Calculated properties

Within r²SCAN+rVV10, the band of the As-H stretch of AsH2 bonded to Si (the lower in wavenumber of 2 such; one mode per cell) at the reacting site after the step AsH3(g) → AsH2* + H* (at the two atoms of one dimer (bare Si and bare Ge)) on bare Si(001)-2×1 (2.4 nm² surface cell) (remark: the product may have lower forms) is found to have an ω_harm of 2110 1/cm, a ν_anh (Morse estimate) of 2025 1/cm and a harmonic wavenumber ν̃ of the deuterated analogue (D instead of H) of 1502 1/cm. Interstitial H adjacent to a substitutional Y impurity at the Al site in corundum (alumina) (charge +1, C1 symmetry, local vibrational mode: the 2nd highest of 3, a bend or wag of H across its bond to O) was studied in r2SCAN, where its harmonic vibrational wavenumber equals 1244 1/cm and its harmonic vibrational frequency of the deuterated defect (H → D) equals 920 1/cm. The band of the C-H stretch of CH3 bonded to N (one mode per cell) at the reacting site after the step O-H* + SiMe3(NMe2) → O-SiMe2(NMe2)* + CH4 on amorphous SiO2 with 4.1 OH/nm² (1.5 nm² surface cell) was studied in r²SCAN+rVV10 (remark: such values missed their lab check in r2SCAN+rVV10; one small patch, and a learned potential made the glass; noisy force constants; the product may have lower forms), where its ω_harm equals 3062 1/cm, its ν_anh (Morse estimate) equals 2929 1/cm and its harmonic wavenumber ν̃ of the deuterated analogue (D instead of H) equals 2265 1/cm. The band of the Mo-C stretch of C bonded to Mo and O (the higher in wavenumber of 2 such; one mode per cell) at the reacting site after the step Mo(CO)6 → Mo(CO)5* + CO on β-phase Si3N4 (0001) surface with areal densities of 6.0 NH2/nm² and 6.0 NH/nm² (1.5 nm² surface cell) was studied in rev-vdW-DF2 (remark: such values missed their lab check in r2SCAN+rVV10; the product may have lower forms), where its ω_harm equals 469 1/cm. Interstitial H adjacent to a substitutional vanadium impurity at the Si site in 4H-silicon carbide (4H polytype, charge 0, Cs symmetry, local vibrational mode: the 2nd highest of 3, a bend or wag of H across its bond to C) was studied in PBEsol at r²SCAN's lattice, where its harmonic vibrational wavenumber equals 1369 1/cm. C on O's site next to interstitial H in monoclinic ZrO2 (P21/c) (charge +3, at a 3-fold site of O, C1 symmetry, local vibrational mode: the 3rd highest of 5, a bend or wag of H across its bond to C) was studied in HSE06 at r²SCAN's lattice, where its harmonic vibrational wavenumber equals 1174 1/cm. Within r2SCAN, interstitial H adjacent to a substitutional N impurity at the O site in monoclinic hafnium oxide (P2_1/c, #14) (charge 0, at a 3-fold site of O, C1 symmetry, local vibrational mode: the 2nd highest of 2, a bend or wag of H across its bond to N) is found to have a harmonic vibrational wavenumber of 909 1/cm and a harmonic frequency ω with nitrogen-15 substituted for the defect's nitrogen-14 atom of 905 1/cm. The band of the bend of GeH bonded to three Si (2 modes per cell) on Si0.5Ge0.5(100)-(2×1), with one H on each dimer atom (1.2 nm² cell) was studied in PBEsol (remark: one random arrangement of the alloy), where its harmonic freq. (intensity-weighted avg.) equals 542 1/cm.